Computed values

tetragonal magnesium lanthanum tin germanide Mg2LaSnGe (space group I4mm) by DFT-PBEsol -> C33 89.97 GPa, C44 21.16 GPa, ν (Hill average) 0.303, longitudinal acoustic velocity (polycrystalline average) 4.216 km/s, v_t (polycrystal) 2.241 km/s, Θ_D (elastic) 258.7 K
HfZrPt16 (space group C2/m) by GFN1-xTB (tight binding) -> volume 18 Å³/atom
trigonal Hf3TaS7Se (space group P3m1), Cl_{S} (site 4 of 7), 1 in 28 by rVV10 (remark: doubtful: the average over energy may be far from the value at the Fermi level itself, and can even change the other way) -> density of states N(E) averaged over approximately E_F ± 0.4 eV 0.188 states/eV per atom
Na3TeH (space group Pm-3m), neutral H vacancy, 40-atom cell by vdW-DF2 -> net μ_spin per cell 1 μ_B, largest atomic spin magnetic moment 0.114 μ_B